Compound & Symmetry & Functional & Lattice constant a [Å] & Lattice constant b [Å] & Lattice constant c [Å] \\
\hline
VWO5 & Pnma & PBE+U & 12.00 & 5.532 & 7.071 \\